Crystal & Symmetry & Method & Heat of formation [eV/atom] \\
\hline
Na3Sc7Zr3S15 & Cm & DFT (r2SCAN) & -1.98 \\
Zn8TeSe7 & F-43m & DFT (r2SCAN) & -0.80 \\
SbTe$_{3}$ & No. 164 & r²SCAN+rVV10 & -0.01 \\
Mg$_{2}$Sc$_{7}$InTiTe$_{14}$Se$_{2}$ & No. 160 & r²SCAN+rVV10 & -1.25 \\
Hg$_{4}$Ti$_{6}$Ta$_{4}$O$_{25}$ (mercury titanium tantalum oxide) & No. 3 & r²SCAN+U & -2.72 \\
La$_{2}$CdAsP$_{3}$ & No. 4 & DFT (r2SCAN) & -1.08 \\
Cs₂RbLi₂Te₂ & I4/mmm & r²SCAN+rVV10 & -1.04 \\
Zr36Cd18N19 & Amm2 & DFT (r2SCAN) & -1.10 \\